When a free-standing (100) nanofilm (thickness 1.73 nm) of niobium monoarsenide (space group No. 109) (10-monolayer film, J ∥ [001], 300 K) is calculated with PBEsol on rescaled r²SCAN geometries (remark: not checked against measurements; functionals differ widely on its moments; very sensitive to the Fermi level), the G_ball/W (ΔEF = -0.2 eV) is 2.65 G₀/nm, the G_ball/W (ΔEF = -0.1 eV) is 2.05 G₀/nm, the G_ball/W (ΔEF = +0.1 eV) is 3.51 G₀/nm and the G_ball/W (ΔEF = +0.2 eV) is 3.79 G₀/nm.
We ran PBEsol on rescaled r²SCAN geometries on a free-standing 1.68 nm thick (10-10) film of Pd2Si (space group P-62m) (21 atomic layers, both faces Pd-terminated and cut 0.34 Å above the next Si layer, 300 K, current along [0001]) (remark: not checked against measurements) and found that its width-normalised Sharvin conductance GSh/W is 6.82 G₀/nm, its ballistic Landauer conductance per cross-sectional area G/A is 0.316 ×10¹⁵ S/m², its ratio of ballistic conductance per cross-sectional area to that of the bulk is 0.662 and its conductivity normalised by its bulk value at the same constant τ is 0.491.